DFT results

clean Cu(111), inhibitor layer of phenol (bound by phenol → C6H5O* + ½ H2), grafting density 0.7 molecules/nm², 1.48 nm² simulation cell / r2SCAN+rVV10 / average O-Cu bond length to the surface 1.99 Å / average C-Cu bond length to the surface 2.24 Å / mean Bader charge of the largest adsorbed fragment of a molecule -0.59 e / dipole moment change per cell with respect to the uninhibited surface (positive end outward = positive) 0.37 e Å